Calculated properties

compound, case, theory, remark, C_Q(⁶⁷Zn) [MHz]
a-InGaZnO₄, "Zn atom (bonded to 5 O; 1.99 Å from the defect) at an O vacancy (charge +2; the missing O was bonded to 1 In and 3 Zn; nearest metals Zn at 2.0 Å, Zn at 2.1 Å, In at 2.3 Å, Zn at 2.6 Å and In at 3.2 Å)", LAK on r2SCAN geometries, such values missed their lab check; a learned potential made the glass, 21.6